[HSE06 hybrid DFT] trigonal RbLi2AcBi2 in P-3m1, #164, (11-20) slab, 9.8 Å thick layer: calculated Eg^dir = 1.055 eV